Calculated properties

Calculations on an In atom (bonded to 5 O; to 6 O without the defect; 2.57 Å from the defect) at an O vacancy (charge 0; the missing O was bonded to 3 In and 1 Ga; nearest metals Ga at 1.8 Å, In at 2.0 Å, In at 2.3 Å, In at 2.6 Å and Ga at 3.6 Å) in non-crystalline InGaZnO4 with LAK on r2SCAN geometries (remark: such values missed their lab check, which had only other elements; a learned potential made the glass; it may ionize in a larger cell; the sign means little, as η is near 1) yield an indium-115 quadrupolar coupling C_Q of -175 MHz.